Simulation summary

We ran r2SCAN+rVV10 on trigonal Ce₂NiSiI₂ in P3m1, no. 156 and found that its N_v at 300 K is 6.9e+19 cm⁻³, its energy separation to the next valence band of the same spin is 0.00 eV and its energy distance to the opposite-spin VBM is 0.10 eV.